First-principles data

| Formula | Space group | Method | Remark | Result |
|---|---|---|---|---|
| Al3As7Ga3In | R3m, #160 | PET-OMAD-S (machine-learned potential) | - | stiffness matrix element C44 29.63 GPa; polycrystalline Poisson's ratio ν (Hill average) 0.273; Vickers hardness predicted by an empirical model 5.109 GPa; aggregate compressional wave velocity V_P 4.809 km/s; polycrystalline shear wave velocity 2.689 km/s; elastic Debye temperature θ_D 310.9 K |
| BaLi2O4Sn | I-42m, #121 | MACE-MPA-0 (machine-learned potential) | - | stiffness matrix element C44 24.69 GPa; polycrystalline Poisson's ratio ν (Hill average) 0.308; aggregate compressional wave velocity V_P 4.715 km/s; polycrystalline shear wave velocity 2.485 km/s; elastic Debye temperature θ_D 339.1 K |
| NiO3Sr | P6_3mc, #186 | PET-OMat-S (machine-learned potential) | - | stiffness matrix element C44 3.78 GPa; polycrystalline Poisson's ratio ν (Hill average) 0.356 |
| InCo2AsP | Fmm2 | MACE-MPA-0 (machine-learned potential) | doubtful: it relaxed to a cell whose proportions differ from the given one's by over 8% | stiffness matrix element C44 10.15 GPa; polycrystalline Poisson's ratio ν (Hill average) 0.425; aggregate compressional wave velocity V_P 3.717 km/s; polycrystalline shear wave velocity 1.343 km/s; elastic Debye temperature θ_D 182.7 K |
| Al4C2SeSn | P-6m2, #187 | PET-OMat-S (machine-learned potential) | - | stiffness matrix element C44 21.99 GPa; polycrystalline Poisson's ratio ν (Hill average) 0.298 |
| GeInRh2Y | P4/nmm, #129 | SevenNet-0 (machine-learned potential) | - | stiffness matrix element C44 3.58 GPa; polycrystalline Poisson's ratio ν (Hill average) 0.458 |
| Cd2ClP | R3m, #160 | PBEsol | - | stiffness matrix element C44 5.72 GPa; polycrystalline Poisson's ratio ν (Hill average) 0.372; aggregate compressional wave velocity V_P 3.191 km/s; polycrystalline shear wave velocity 1.439 km/s; elastic Debye temperature θ_D 160.7 K |
| AlFe7 | I4/mmm, #139 | MACE-MPA-0 (machine-learned potential) | - | stiffness matrix element C44 127.5 GPa; polycrystalline Poisson's ratio ν (Hill average) 0.294; aggregate compressional wave velocity V_P 6.394 km/s; polycrystalline shear wave velocity 3.455 km/s; elastic Debye temperature θ_D 502.5 K |
| ordered Co3Al0.5Ga0.5Si2 | P6/mmm, #191 | PET-OMat-S (machine-learned potential) | - | stiffness matrix element C44 95.40 GPa; polycrystalline Poisson's ratio ν (Hill average) 0.234; aggregate compressional wave velocity V_P 7.130 km/s; polycrystalline shear wave velocity 4.199 km/s; elastic Debye temperature θ_D 590.1 K |
| CaHgSr4 | P4/mmm, #123 | PET-OMAD-S (machine-learned potential) | - | stiffness matrix element C44 12.93 GPa; polycrystalline Poisson's ratio ν (Hill average) 0.237; aggregate compressional wave velocity V_P 2.804 km/s; polycrystalline shear wave velocity 1.645 km/s; elastic Debye temperature θ_D 155.7 K |
| AgAuSiTe4Zn | I-4, #82 | PET-MAD-S 1.6 (machine-learned potential) | - | stiffness matrix element C44 25.16 GPa; polycrystalline Poisson's ratio ν (Hill average) 0.341; aggregate compressional wave velocity V_P 3.388 km/s; polycrystalline shear wave velocity 1.665 km/s; elastic Debye temperature θ_D 179.9 K |
| BiO2Yb | R-3m, #166 | MACE-MPA-0 (machine-learned potential) | - | stiffness matrix element C44 27.42 GPa; polycrystalline Poisson's ratio ν (Hill average) 0.302; aggregate compressional wave velocity V_P 3.978 km/s; polycrystalline shear wave velocity 2.119 km/s; elastic Debye temperature θ_D 267.9 K |